Computed values

Q: What does ωB97M-V//ωB97X-D3(BJ) give for the gas-phase dissociation MoCl5(SMe)⁺ (rearranged) → MoCl5⁺ + SMe (remark: not checked against measurements)?
A: The dissociation energy at 0 K is 2.43 eV.

Task: estimate the r²SCAN+rVV10 result for acetylacetone (enol) adsorbed on bare monoclinic HfO2(-111) (intact molecule, surface coverage 0.76 nm^-2) (remark: at best metastable, as a reacted form is lower in r2SCAN+rVV10).
Answer: adsorbate binding energy E_b (more negative = stronger binding) -2.18 eV

Task: estimate the LAK result for LaRu2As2 (space group I4/mmm) (r2SCAN structure).
Answer: resistivity–mean free path product for transport along a, constant-λ approximation 21.6 ×10⁻¹⁶ Ω m², ρλ along the c axis at constant λ 9.35 ×10⁻¹⁶ Ω m² and ρλ product (constant mean free path, from the direction-averaged conductivity) 15.0 ×10⁻¹⁶ Ω m²

Q: What does PBEsol + Boltzmann transport with a constant mean free path give for NbNiAs2 (space group Pnma) (r²SCAN geometry, b < a < c setting) (remark: not checked against measurements)?
A: The Δρ_⊥/ρ_0 (orbital, averaged over three axes, Bλ = 100 T·nm) is 2.1 %, the Δρ_⊥/ρ_0 (orbital, averaged over three axes, Bλ = 1000 T·nm) is 51 %, the longitudinal orbital MR ratio [ρ(B) − ρ(0)]/ρ(0) at Bℓ = 100 T nm, three-axis mean is 1.2 % and the longitudinal orbital MR ratio [ρ(B) − ρ(0)]/ρ(0) at Bℓ = 1000 T nm, three-axis mean is 26 %.

Q: What does transition-state theory on HSE06-D3(BJ)//r²SCAN+rVV10 give for the reaction SiH4(g) + H* → SiH3* + H2(g) (exchange with a surface group; the molecule's H atom bonds to the surface group's H atom, and the rest of the molecule stays on the surface) at a surface N atom on H-covered (000-1) surface of GaN (H coverage of 3/4 monolayer, surface supercell of 1.05 nm²) (remark: not checked against measurements)?
A: The base-10 logarithm of the per-site rate (s⁻¹, per free site) of barrier crossing from the gas at 1 Torr and 700 °C is 1.7, the base-10 logarithm of the per-site rate (s⁻¹, per free site) of barrier crossing from the gas at 1 Torr and 900 °C is 2.0, the base-10 logarithm of the per-site rate (s⁻¹, per free site) of barrier crossing from the gas at 1 Torr and 1100 °C is 2.1, the lg(k/s⁻¹), adsorbed state → TS, at 700 °C is 9.0, the lg(k/s⁻¹), adsorbed state → TS, at 900 °C is 9.6 and the lg(k/s⁻¹), adsorbed state → TS, at 1100 °C is 10.1.

Q: What does r²SCAN+rVV10 give for wurtzite GaN with 8.33% Y on the cation sublattice ((0001) film, equibiaxial strain +2%, one SQS realization, cell contents Ga44Y4N48) (remark: not checked against measurements)?
A: The low-frequency dielectric constant for E ⊥ c, clamped cell is 10.76 and the ε_33^S (static) is 12.04.

Q: What does LAK on r²SCAN geometries give for a Ga atom (neighbours O at 1.82, 1.85, 1.87 and 1.91 Å; nearest metal Ga at 3.04 Å; 4.22 Å from the defect) at an O vacancy (charge +1; the missing O was bonded to 1 In and 2 Ga; nearest metals Ga at 2.2 Å, In at 2.3 Å, Ga at 2.9 Å, In at 2.9 Å and Zn at 3.6 Å) in InGaZnO4 in the amorphous phase (remark: a learned potential made the glass; this form is never the stable one in HSE06)?
A: The s-orbital spin population in the atom's PAW sphere is 0.003 electrons, the l = 1 projected spin population in the atom's PAW augmentation sphere is 0.004 electrons and the d component of the site-projected spin magnetisation (PAW sphere) is 0.001 electrons.

Task: estimate the r²SCAN-D4//rev-vdW-DF2 result for solid C2H4Cl6Si2 (SMILES Cl[Si](Cl)(Cl)CC[Si](Cl)(Cl)Cl) (molecular crystal in the P21/c structure, primitive cell of 2 formula units) (remark: the same calculation in rev-vdW-DF2 missed its lab check on differences between like compounds).
Answer: E_sub (no ZPE or thermal corrections) 77.9 kJ mol⁻¹, sublimation enthalpy ΔH_sub at 298 K 73.5 kJ mol⁻¹ and D4 contribution to ΔE_sub (static) 53.2 kJ mol⁻¹